Calculated properties

* CuTe4V2 [#12]: HSE06 net magnetization 0.6 μ_B/atom
* BFe [#187], +1.5% biaxial strain in the (11-20) plane: PET-OMAD-S (machine-learned potential) (remark: without LO-TO splitting) ω_max(Γ) 643 cm⁻¹
* Mg3Zn3Se4Te2 [P3m1]: PBEsol atomic volume 26 Å3/atom
* WTa3C4 [Amm2]: PBEsol (remark: without LO-TO splitting) ω_max(Γ) 731 cm⁻¹
* AlAs6Ga3In3Sb [#8]: PBEsol compression modulus 59 GPa
* LiS2Y [#141]: r2SCAN calculated direct band gap 2.424 eV
* GePtZr [#216], -4.5% biaxial strain in the (001) plane: HSE06 calculated VBM–CBM gap 1.4 eV
* IrPt2Ni [Pmmm]: PBEsol+SOC net magnetization 0.0 μ_B/atom